DFT results

Q: What does HSE06 give for N_O-H_i in cubic O3Y2 (Ia-3, no. 206) (charge-state-specific ground-state geometry) (remark: the pair may not be bound; not checked against measurements)?
A: The (0/2-) transition level above the valence band is 4.54 eV, the ∂(ε(0/-2) − E_VBM)/∂P is 15 meV/GPa and the rate of change with pressure of EC − ET for the (0/-2) level is 14 meV/GPa.

Task: estimate the HSE06 on r2SCAN geometries result for an extra gallium atom in phosphosilicate glass with a 1:8 P-to-Si ratio (defect charge +3, EF at mid-gap, mean over cells (lowest-energy site in each)) (remark: not checked against measurements; the glass is a bond-switching model).
Answer: incorporation energy relative to an isolated Ga atom 1.62 eV